A (100) film of RuIr2Co (about 8 Å thick ({110} on the underlying tetragonal axes), with Ni for the outermost Ru) was studied in hybrid DFT (HSE06), where its magnetic moment per atom equals 1.01 Bohr magnetons per atom.
Within SOGGA, the (100) facet of RaMnSbF (space group P4/nmm, no. 129) (9.0 Å slab) (remark: not the ground state) is found to have a magnetic moment per atom of 0.77 Bohr magnetons per atom.
Within DFT-PBEsol, the (100) surface of Co2PtNi8 (space group C2/m) (6.1 Å film) is found to have a magnetic moment per atom of 0.89 Bohr magnetons per atom.
Within DFT (r2SCAN), the (100) surface of Ta2VO6 (space group P42/mnm) (9.5 Å film) (remark: not the ground state) is found to have a magnetic moment per atom of 0.33 Bohr magnetons per atom.
Within r²SCAN+D3(BJ), a two-dimensional crystal of NbV₃Te₈ (space group R-3m, no. 166) (1-layer-thick film) is found to have a magnetic moment per atom of 0.35 Bohr magnetons per atom.
Within DFT-PBEsol, the (311) facet of L12 MnPt₃ (space group Pm-3m, no. 221) (4.7 Å slab) is found to have a magnetic moment per atom of 1.02 Bohr magnetons per atom.
Within rMS-RPBEl, Rh₃Ni₅ (space group Cmmm, no. 65) (remark: doubtful) is found to have a magnetic moment per atom of 0.69 Bohr magnetons per atom.
The (110) surface of Zr2MnRh (space group P4/mmm) (6.8 Å film) was studied in DFT-PBEsol, where its magnetic moment per atom equals 0.33 Bohr magnetons per atom.
A (010) slab of CaNiAl (film thickness ~8 Å, plane indexed on the ordered lattice, Co replacing the outermost Ni atoms) was studied in DFT (r2SCAN), where its magnetic moment per atom equals 0.25 Bohr magnetons per atom.
Within DFT-PBEsol, the (100) facet of ErSF (space group P4/nmm, no. 129) (3.7 Å slab) (remark: not the ground state) is found to have a magnetic moment per atom of 1.00 Bohr magnetons per atom.
TiV₂NbO₈ (space group Pm, no. 6) was studied in AM05, where its magnetic moment per atom equals 0.24 Bohr magnetons per atom.
A (100) slab of TiAu (thickness of about 14 Å, with substitution of the outermost Au by Ag) was studied in DFT (r2SCAN), where its magnetic moment per atom equals 0.65 Bohr magnetons per atom.